Simulation summary

Q: What does HSE06@PBE give for monoclinic hafnium dioxide (P21/c)?
A: The calculated largest gap near EF is 5.816 eV and the calculated E_gap (HOMO-LUMO) is 5.816 eV.
Measurements on it find a band gap of 5.7 eV (monoclinic).

Q: What does HSE06 give for a sheet of AlCl3 (C2/m) (1 layer)?
A: The calculated minimum vertical band gap is 7.012 eV.

Task: estimate the PBEsol result for the (100) surface of PtPdSi2 (Pmn21) (5.3 Å film).
Answer: average DOS within approximately ±0.2 eV of the Fermi level 0.413 states/eV per atom

Q: What does PW91 give for the (100) surface of beta-Ga2O3 (C2/m) (17.9 Å film)?
A: The valence band maximum below the vacuum level is 7.1 eV.

Task: estimate the r2SCAN+D3(BJ) result for Ba4SnPbO8 (Cmmm).
Answer: atomic volume 17 Å³/atom

Q: What does PW91 give for neutral antisite nickel on the cobalt sublattice (Ni_Co) in cubic Co1 Ni1 Si1 (F-43m) (periodic cell with 24 atoms)?
A: The average DOS within approximately ±0.4 eV of the Fermi level is 1.204 states/eV per atom, the spin polarization near the Fermi level is -52.66 %, the net spin magnetization integrated over the cell is 11.1 μ_B and the maximum local spin moment is 1.400 μ_B.

Q: What does PBE give for orthorhombic As2 B1 Ga1 (Pmn21)?
A: The density is 5.188 g/cc, the ⟨dNN⟩ is 2.180 Å, the lattice parameter along the a axis is 3.705 Å, the b lattice parameter is 7.548 Å, the unit-cell edge length c is 5.274 Å and the average distance from B to its 4 nearest neighbors is 2.150 Å.

Q: What does PBEsol give for the (110) face of gray tin (tin) (6.9 Å thick hydrogen-passivated film)?
A: The calculated minimum vertical band gap is 0.955 eV.
When bulk Sn (α, Fd-3m) is measured, the band gap is 0.0 eV (0 K).

Q: What does r2SCAN give for a rhombohedral C1 Ge1 Si2(11-20) slab (R3m) (t_film = 6.8 Å)?
A: The work function φ is 4.7 eV.

Q: What does HSE06@PBE give for cubic magnesia (Fm-3m)?
A: The calculated minimum vertical band gap is 6.630 eV.
Measurements on it find a band gap of 7.6 eV.

Q: What does PBE+rVV10L give for an orthorhombic Al1 As3 Ga2(010) slab (Imm2) (t_film = 18.1 Å)?
A: The valence band maximum below the vacuum level is 5.1 eV.

Q: What does MACE-MPA-0 (machine-learned potential) give for YScInN3 (P2/m)?
A: The GH is 99.70 GPa, the Young's modulus (Voigt–Reuss–Hill average) is 249.1 GPa, the polycrystalline Poisson's ratio ν (Hill average) is 0.249, the longitudinal wave speed cL in a polycrystal is 6.987 km s⁻¹, the shear sound speed (polycrystalline) is 4.038 km s⁻¹ and the Debye temperature from elastic constants is 565.3 K.